Calculated properties

r²SCAN predicts that a Ga atom (bonded to 4 O; 3.57 Å from the defect) at interstitial H (charge -1; as H on metal; nearest metals In at 1.8 Å, Zn at 1.9 Å, Zn at 2.5 Å, Zn at 3.0 Å and Zn at 3.0 Å) in amorphous In-Ga-Zn oxide (In:Ga:Zn = 1:3:6) (remark: not checked against measurements; a learned potential made the glass; usually not the lowest form at this charge; without the cell's charged background, about 0.2 eV higher per unit of positive charge; with the core hole its sign may differ) has an initial-state contribution to the Ga 1s binding energy shift from the average over Ga atoms in the defect-free film of -0.08 eV and a change in the atom's initial-state Ga 1s binding energy on introducing the defect of -0.11 eV.

r²SCAN predicts that a Ga atom (bonded to 4 O; to 5 O without the defect; 3.90 Å from the defect) at an O vacancy holding one H (charge +1; as H on metal; the missing O was bonded to 1 In, 1 Ga and 2 Zn; nearest metals Zn at 1.9 Å, Zn at 2.0 Å, Ga at 2.1 Å, In at 2.4 Å and In at 3.3 Å) in amorphous 2:3:1 indium-gallium-zinc oxide (remark: not checked against measurements; a learned potential made the glass; without the cell's charged background, about 0.2 eV higher per unit of positive charge; with the core hole its sign may differ) has an initial-state contribution to the Ga 1s binding energy shift from the average over Ga atoms in the defect-free film of -0.13 eV and a change in the atom's initial-state Ga 1s binding energy on introducing the defect of -0.16 eV.

r²SCAN predicts that a Ga atom (bonded to 5 O; 3.58 Å from the defect) at an O vacancy holding two H (charge 0; as two H on metals; the missing O was bonded to 1 In, 1 Ga and 1 Zn; nearest metals Ga at 1.7 Å, Zn at 2.1 Å, In at 2.3 Å, Ga at 3.3 Å and Ga at 3.7 Å) in amorphous In-Ga-Zn oxide (In:Ga:Zn = 1:4:1) (remark: not checked against measurements; a learned potential made the glass; with the core hole its sign may differ) has an initial-state contribution to the Ga 1s binding energy shift from the average over Ga atoms in the defect-free film of 0.23 eV and a change in the atom's initial-state Ga 1s binding energy on introducing the defect of 0.12 eV.

r²SCAN predicts that a Ga atom (bonded to 4 O; 3.78 Å from the defect) at an O vacancy holding one H (charge +1; as H on metal; the missing O was bonded to 3 Ga; nearest metals Ga at 1.8 Å, Ga at 1.9 Å, Ga at 2.5 Å, Zn at 3.4 Å and Zn at 3.6 Å) in amorphous Ga-Zn mixed oxide with a molar Ga-to-Zn ratio of 1:2 (remark: not checked against measurements; a learned potential made the glass; includes a lasting rearrangement of the glass; without the cell's charged background, about 0.2 eV higher per unit of positive charge; with the core hole its sign may differ) has an initial-state contribution to the Ga 1s binding energy shift from the average over Ga atoms in the defect-free film of 0.21 eV and a change in the atom's initial-state Ga 1s binding energy on introducing the defect of 0.25 eV.

r²SCAN gives a Ga atom (bonded to 4 O; 2.72 Å from the defect) at an O vacancy (charge +2; the missing O was bonded to 2 Ga; nearest metals Ga at 2.7 Å, Ga at 2.7 Å, Ga at 2.9 Å, Ga at 2.9 Å and Ga at 3.4 Å) in amorphous In-Ga oxide (In:Ga = 1:5) (remark: not checked against measurements; a learned potential made the glass; includes a lasting rearrangement of the glass; without the cell's charged background, about 0.2 eV higher per unit of positive charge; with the core hole its sign may differ) an initial-state contribution to the Ga 1s binding energy shift from the average over Ga atoms in the defect-free film of -0.27 eV and a change in the atom's initial-state Ga 1s binding energy on introducing the defect of -0.20 eV.

r²SCAN gives a Ga atom (bonded to 4 O; 2.70 Å from the defect) at an O vacancy (charge +2; the missing O was bonded to 1 In and 2 Ga; nearest metals Ga at 1.8 Å, In at 2.4 Å, Ga at 2.7 Å, Ga at 3.2 Å and In at 3.6 Å) in amorphous 1:1:2 indium-gallium-zinc oxide (remark: not checked against measurements; a learned potential made the glass; without the cell's charged background, about 0.2 eV higher per unit of positive charge; with the core hole its sign may differ) an initial-state contribution to the Ga 1s binding energy shift from the average over Ga atoms in the defect-free film of 0.43 eV and a change in the atom's initial-state Ga 1s binding energy on introducing the defect of 0.19 eV.

r²SCAN predicts that a Ga atom (with a share of the trapped electrons; neighbours O at 1.85, 1.97 and 2.01 Å; nearest metal Ga at 2.51 Å; 1.44 Å from the defect) at an O vacancy (charge 0; the missing O was bonded to 3 Ga; nearest metals Ga at 1.3 Å, Ga at 1.4 Å, Ga at 3.0 Å, Ga at 3.2 Å and Ga at 3.5 Å) in amorphous Ga-Zn oxide (Ga:Zn = 5:1) (remark: not checked against measurements; a learned potential made the glass; includes a lasting rearrangement of the glass; with the core hole its sign may differ) has an initial-state contribution to the Ga 1s binding energy shift from the average over Ga atoms in the defect-free film of 0.28 eV and a change in the atom's initial-state Ga 1s binding energy on introducing the defect of -0.07 eV.

r²SCAN gives a Ga atom (bonded to 4 O; 3.18 Å from the defect) at interstitial H (charge -1; as a hydroxyl; nearest metals Ga at 2.5 Å, Ga at 2.6 Å, Ga at 3.1 Å, Ga at 3.1 Å and Ga at 3.2 Å) in Ga2O3 in the amorphous phase (remark: not checked against measurements; a learned potential made the glass; metals trap two of the electrons; includes a lasting rearrangement of the glass; without the cell's charged background, about 0.2 eV higher per unit of positive charge; with the core hole its sign may differ) an initial-state contribution to the Ga 1s binding energy shift from the average over Ga atoms in the defect-free film of 0.22 eV and a change in the atom's initial-state Ga 1s binding energy on introducing the defect of -0.04 eV.